{"formula": "Zn₃Mo₂O₉", "sg": "#11", "xc": "r2SCAN", "elastic constant (C46) [GPa]": 2.1}
{"formula": "Na₂LiPaSe₄", "sg": "#10", "xc": "r²SCAN+rVV10 shifted to the HSE06 gap", "refractive index at 589 nm (at 45° from c)": 2.45, "refractive index at 589 nm (along b)": 2.75, "refractive index at 589 nm (at 27° from a)": 2.82}
{"formula": "La₂Mg₃In₄", "sg": "#64", "xc": "r2SCAN", "states at the Fermi level per eV per atom of its element (La 5d)": 1.09, "states at the Fermi level per eV per atom of its element (La 4f)": 0.073, "states at the Fermi level per eV per atom of its element (In 5s)": 0.043, "states at the Fermi level per eV per atom of its element (In 5p)": 0.45}
{"formula": "YBi3O4Cl4", "sg": "Pmm2", "xc": "r²SCAN+rVV10", "electron density of states mass [m_e]": 0.35, "effective density of conduction states at 300 K [per cm³]": 5.2e+18, "distance to the next conduction band [eV]": 1.04, "hole mass [m_e]": 1.5, "hole density of states mass [m_e]": 3.6, "effective density of valence states at 300 K [per cm³]": 1.7e+20}
{"formula": "RbPaI2Br8", "sg": "P-1", "xc": "r²SCAN+rVV10", "band centre from the valence band top (filled shells, I 5p) [eV]": -1.40, "electrons per atom (filled shells, Br 4p)": 5.2, "band centre from the valence band top (filled shells, Br 4p) [eV]": -1.96}
{"formula": "BaYCrO₄", "sg": "#62", "xc": "HSE06", "calculated band gap [eV]": 3.11}
{"formula": "Ni4B2S6O25", "sg": "P-3", "xc": "r²SCAN+U shifted to the HSE06 gap", "refractive index at long wavelengths": 1.67, "electronic permittivity": 2.79, "refractive index at 589 nm": 1.69, "birefringence at long wavelengths": 0.030, "birefringence at 589 nm": 0.031, "Abbe number": 66}
{"formula": "K₂SrNp₂O₇", "sg": "#139", "xc": "r2SCAN", "nearest neighbours (Np–O) [Å]": 1.96, "nearest neighbours (K–O) [Å]": 2.65, "nearest neighbours (Sr–O) [Å]": 2.85}
{"formula": "KTl₂ScCl₆", "sg": "#148", "xc": "r²SCAN+rVV10 shifted to the HSE06 gap", "onset of direct absorption at 1 per μm [eV]": 4.97, "calculated onset above band gap [eV]": 0.06, "onset of direct absorption at 10 per μm [eV]": 5.08, "direct absorption at 589 nm [per μm]": 0.00, "efficiency of an ideal solar cell 0.5 μm thick by direct absorption [%]": 0.0}
{"formula": "LaIr2Si4", "sg": "Pnma", "xc": "r2SCAN", "permittivity at 633 nm (ε1)": 13, "permittivity at 633 nm (ε2)": 15}
{"formula": "KLuCoO₃", "sg": "#63", "xc": "r²SCAN+U", "distance to the next valence band of its spin [eV]": 0.17}
{"formula": "Zr₅In₃Se", "sg": "#193", "xc": "r2SCAN", "mean Bader charge (Zr) [e]": 1.18, "mean Bader charge (In) [e]": -1.49, "mean Bader charge (Se) [e]": -1.40}
{"formula": "KTl₅Cl₆", "sg": "#12", "xc": "r²SCAN+rVV10", "density [g/cm³]": 5.53}
{"formula": "RbGa₇", "sg": "#166", "xc": "r2SCAN", "bulk modulus [GPa]": 46}
{"formula": "LaCeTh₂N₄", "sg": "#10", "xc": "HSE06", "sizes of the largest moments within atomic spheres (Ce) [μB]": 0.94}
{"formula": "HfTa₃Mn₈", "sg": "#156", "xc": "r2SCAN", "calculated band gap [eV]": 0.00}
{"formula": "AuScS2", "sg": "C2/c", "xc": "r2SCAN", "hole mass (at 7° from c) [m_e]": 0.41, "hole mass (along b) [m_e]": 0.95, "hole mass (at 7° from the normal to the bc plane) [m_e]": 1.3}
{"formula": "Ac₃O₄At", "sg": "#123", "xc": "r2SCAN", "electron density of states mass [m_e]": 0.34, "effective density of conduction states at 300 K [per cm³]": 5e+18, "distance to the next conduction band [eV]": 1.52, "hole mass [m_e]": 2.2, "hole density of states mass [m_e]": 8.8, "effective density of valence states at 300 K [per cm³]": 6.5e+20}
{"formula": "Sc5ZrGa6", "sg": "Cmmm", "xc": "r2SCAN", "volume [Å³ per atom]": 18.7}
{"formula": "α-Mg2V2O7", "sg": "P21/c", "xc": "r²SCAN shifted to the HSE06 gap", "refractive index at long wavelengths": 2.00, "electronic permittivity": 3.99, "refractive index at 589 nm": 2.05, "birefringence at long wavelengths": 0.069, "birefringence at 589 nm": 0.078, "Abbe number": 25}
{"formula": "Cr(BF4)F", "sg": "C2/c", "xc": "r²SCAN+U", "mean Bader charge (Cr) [e]": 1.64, "mean Bader charge (B) [e]": 2.52, "mean Bader charge (F) [e]": -0.83}
{"formula": "ScNbS4", "sg": "C2/m", "xc": "r²SCAN+rVV10", "colour CIELAB (L*)": 69, "colour CIELAB (a*)": 0.00, "colour CIELAB (b*)": 7, "colour CIELAB (C*)": 7}
{"formula": "Li₂VOF₄", "sg": "#9", "xc": "r²SCAN+U", "nearest neighbours (V–O) [Å]": 1.65, "nearest neighbours (Li–F) [Å]": 1.87, "nearest neighbours (V–F) [Å]": 1.88}
{"formula": "LaAg₂Zn₃", "sg": "#63", "xc": "r2SCAN", "states at the Fermi level per eV per atom of its element (La 5d)": 1.32, "states at the Fermi level per eV per atom of its element (La 4f)": 0.15, "states at the Fermi level per eV per atom of its element (Ag 4d)": 0.054, "states at the Fermi level per eV per atom of its element (Zn 3d)": 0.008}
{"formula": "Sn₄SbTe₃", "sg": "#139", "xc": "r²SCAN+rVV10", "field gradient Vzz (Sb) [×10²¹ V/m²]": -8.23, "field gradient's asymmetry (Sb)": 0.00, "quadrupole coupling size (Sb) [MHz]": 108, "highest NQR line (Sb) [MHz]": 32.4}
{"formula": "K3Pu2ZrS6", "sg": "C2/m", "xc": "r²SCAN+rVV10", "states at the Fermi level per eV per atom of its element (Pu 6d)": 0.20, "states at the Fermi level per eV per atom of its element (Pu 5f)": 1.43, "states at the Fermi level per eV per atom of its element (Zr 4d)": 0.92, "states at the Fermi level per eV per atom of its element (S 3p)": 0.038}
{"formula": "TlMnF₆", "sg": "#2", "xc": "r²SCAN+U shifted to the HSE06 gap", "refractive index at 589 nm (nearly perpendicular to the ac plane)": 1.62, "refractive index at 589 nm (at 49° from a)": 1.66, "refractive index at 589 nm (at 24° from c)": 1.73}
{"formula": "YMg4Pd2", "sg": "P42/mnm", "xc": "r2SCAN", "states at the Fermi level per eV per atom of its element (Y 4d)": 1.22, "states at the Fermi level per eV per atom of its element (Pd 4d)": 0.12}
{"formula": "Sr₂Cu₃Si₅", "sg": "#72", "xc": "r2SCAN", "states at the Fermi level per eV per atom of its element (Sr 4d)": 0.18, "states at the Fermi level per eV per atom of its element (Cu 3d)": 0.076, "states at the Fermi level per eV per atom of its element (Si 3p)": 0.24}
{"formula": "CsRb₂Au₃Sb₂", "sg": "#166", "xc": "r²SCAN + spin-orbit coupling", "valence spin splitting [meV]": 0.00, "valence spin splitting coefficient α [eV Å]": 0.00, "conduction spin splitting [meV]": 0.00, "conduction spin splitting coefficient α [eV Å]": 0.00}
{"formula": "SrRuSn₂", "sg": "#11", "xc": "r2SCAN", "absorption of a small sphere in water (400 to 700 nm) [μm²/μm³]": 20, "absorption of a small sphere in water (700 to 1350 nm) [μm²/μm³]": 7.0}
{"formula": "RuIr₂", "sg": "#71", "xc": "r2SCAN", "colour CIELAB (L*)": 89, "colour CIELAB (a*)": 0.00, "colour CIELAB (b*)": 0.00, "colour CIELAB (C*)": 1}